| crystal | space group | measured | functional | result |
|---|---|---|---|---|
| SnGe₂O₃ | P4/mmm | - | PBEsol | volume 13.4 Å³/atom |
| lithium niobate | Pnma | LiNbO3 (R3c): smallest direct gap = 4.3 eV (single crystal, 298 K, direct transition) | HSE06@PBE | calculated smallest direct gap 4.150 eV |